DFT-r2SCAN run on amorphous InGaZnO4, O atom (bonded to 1 In, 1 Ga and 2 Zn; to 2 In and 2 Zn without the defect; 3.71 Å from the defect) at an O vacancy holding one H (charge -1; as H on metal; the missing O was bonded to 2 In, 1 Ga and 1 Zn; nearest metals In at 2.1 Å, Ga at 2.1 Å, Zn at 2.2 Å, In at 2.3 Å and Zn at 3.3 Å) (remark: such values missed their lab check; a learned potential made the glass; it may ionize in a larger cell; metals trap two of the electrons, and in HSE06 such forms are almost never as stable as charge +1) finished: quadrupole coupling C_Q of ¹⁷O = -1.89 MHz, field-gradient asymmetry η = 0.77
ωB97X-D3(BJ) run on product complex (PC) for the ligand exchange CuCl(g) + SiH2I2(g) → CuI(g) + SiH2ClI(g), singlet finished: entropy at 298 K and 1 bar relative to the separated reactants = -132.9 J/(mol K), Cu-I distance (additional bond between the two reactants) = 2.48 Å, Cu-I Mayer bond order (additional bond between the two reactants) = 0.59, total Hirshfeld charge on the first reactant's atoms = 0.13 e
CCSD(T)//ωB97X-D3(BJ) run on gas-phase ion-pair formation e⁻ + MoMeF3 → MoMeF2⁺ + F⁻ + e⁻ (remark: not checked against measurements) finished: thermochemical threshold energy at 0 K = 10.19 eV
r2SCAN on r2SCAN+rVV10 geometries run on Y dopant on the Hf site at the 180° (010) domain wall in orthorhombic Pca2_1 HfO2, with the tetragonal pattern reversed and the polar layers in register, which is locally Pbca, at +1% biaxial strain across the polar axis, charge -1, defect at (0, 0, 0) of the non-polar parent's cell, one defect per 53 Å² of wall (remark: not checked against measurements; uncorrected for its images' field, which can attract the wall) finished: binding energy to the wall (positive if they attract) = 0.053 eV, size of its energy difference between the two domains = 0.000 eV
optB88-vdW//r2SCAN+rVV10 run on bare W(110), reaction HfCpCl3 → Hf(C5H5)Cl2* + Cl* (HfCpCl3 = trichloro(cyclopentadienyl)hafnium) at a full inhibitor layer of acetylacetone (enol) (bound by Hacac → C5H7O2* + ½ H2; 2.7 per nm²), 1.48 nm² cell (remark: not checked against measurements) finished: reaction energy (from the separated reactants to the adsorbed products) = 1.08 eV
DFT-HSE06 run on monoclinic HfO2 (P21/c), Mo on Hf's site, charge 0, spin 1, about C1 symmetry finished: net spin on all the Hf atoms = 0.04 electrons, net spin on all the Mo atoms = 1.64 electrons, net spin on all the O atoms = 0.33 electrons
CCSD(T)//ωB97X-D3(BJ) run on gas-phase dissociative ionization e⁻ + CF3OH → CF3O⁺ (much stretched) + H + 2 e⁻, parent molecule: trifluoromethanol (remark: DFT may falsely share the charge between the ion's pieces) finished: thermochemical threshold energy at 0 K = 17.89 eV
ωB97M-V//ωB97X-D3(BJ) run on intermediate of the gas-phase ligand exchange TiBr4 + Al(N(CH3)2)3 → Ti(N(CH3)2)Br3 + Al(N(CH3)2)2Br, singlet, with both the old and the new bonds (remark: not checked against measurements) finished: enthalpy at 298 K relative to the separated reactants = -117.3 kJ/mol